Calculated properties

Calculations on Cd$_2$HgZnS$_3$Se (space group Pm, no. 6) with CAM-B3LYP+SOC yield an energy of mixing from Cd3ZnS3Se and Hg3ZnS3Se in the Pm structure of 1.532 meV/atom.